Calculations on the (0 1 0) face of CuGaSSe in Cc, monoclinic (11.5-Å-thick slab) with DFT (PBEsol) yield an average nearest-neighbor distance ⟨d$_{NN}$⟩ of 2.290 Å, a distance between the top and bottom atomic planes of the slab of 10.25 Å and a minimum interatomic distance of 2.194 Å.
Calculations on the (1 1 0) face of Fe$_2$Co$_2$PtNi in P4/mmm, tetragonal (4.1-Å-thick slab) with DFT (PBE) yield an average nearest-neighbor distance ⟨d$_{NN}$⟩ of 2.382 Å, a distance between the top and bottom atomic planes of the slab of 2.264 Å and a minimum interatomic distance of 2.329 Å.